DFT results

crystal & symmetry & method & result \\
\hline
Ba6IrAu & Fdd2 & r²SCAN & product of λ and the phonons' mean square energy 8 meV²; logarithmic mean energy of the phonons that couple in r2SCAN 5.3 meV \\
Nd2GeSe & P4/mmm & r²SCAN & product of λ and the phonons' mean square energy 43 meV²; logarithmic mean energy of the phonons that couple in r2SCAN 15.3 meV \\
NbTe3 & Cmcm & Eliashberg theory (on r2SCAN's linear response, with PBEsol's spin-orbit correction) & product of λ and the phonons' mean square energy 99 meV²; logarithmic mean energy of the phonons that couple in r2SCAN, with any correction for spin-orbit coupling 11.3 meV \\